Task: estimate the r²SCAN+rVV10 result for hexagonal VMnP [No. 189].
Answer: density 6.34 g/cm³, energy above competing phases 11 meV/atom, cohesive energy 4.75 eV/atom and states at Fermi level 0.50 per eV per atom

Task: estimate the r²SCAN result for monoclinic Ti₂CoSi₂ [No. 12].
Answer: density 5.08 g/cm³, energy above competing phases 22 meV/atom, cohesive energy 5.43 eV/atom and states at Fermi level 0.47 per eV per atom

Q: What does r²SCAN give for ZrSi2 [Cmcm]?
A: The density is 4.88 g/cm³, the energy above competing phases is -5 meV/atom and the states at Fermi level is 0.21 per eV per atom.
In experiments on ZrSi2 (Cmcm), the density is 4.88 g/cm³ (orthorhombic, theoretical density).

Task: estimate the HSE06+D3 result for tetragonal HfCuSb₂ [No. 122].
Answer: density 9.80 g/cm³ and energy above competing phases 440 meV/atom

Q: What does r²SCAN give for triclinic Rb₄Ba₄TiNb₂WO₁₅(O₂) [No. 1]?
A: The density is 4.92 g/cm³, the energy above competing phases is 24 meV/atom and the cohesive energy is 5.67 eV/atom.

Task: estimate the r²SCAN+rVV10 result for monoclinic CaBi₄O₉ [No. 13].
Answer: density 8.38 g/cm³, energy above competing phases 25 meV/atom and cohesive energy 4.20 eV/atom

Task: estimate the r²SCAN result for orthorhombic TiGe [No. 62].
Answer: density 6.28 g/cm³, energy above competing phases 35 meV/atom, cohesive energy 4.91 eV/atom and states at Fermi level 0.22 per eV per atom
Measurements on TiGe (orthorhombic, Pmm2) find a density of 5.86 g/cm³.

Q: What does r²SCAN+U give for monoclinic GaTi₃O₈ [No. 12]?
A: The density is 4.52 g/cm³, the energy above competing phases is 107 meV/atom and the states at Fermi level is 0.34 per eV per atom.

Task: estimate the r²SCAN+rVV10 result for trigonal EuTiW₁₇S₃₅ [No. 156].
Answer: density 7.46 g/cm³, energy above competing phases 53 meV/atom and cohesive energy 5.72 eV/atom

Task: estimate the PBEsol result for YZr4C4N [I4/mmm].
Answer: density 6.58 g/cm³, energy above competing phases 42 meV/atom and states at Fermi level 0.12 per eV per atom

Q: What does r²SCAN give for CeRh2As [Pnma]?
A: The density is 9.73 g/cm³, the energy above competing phases is 56 meV/atom, the cohesive energy is 5.37 eV/atom and the states at Fermi level is 0.97 per eV per atom.

Q: What does r²SCAN+rVV10 give for tetragonal CuBe₂GaTe₄ [No. 121]?
A: The density is 5.58 g/cm³, the energy above competing phases is 18 meV/atom and the cohesive energy is 3.49 eV/atom.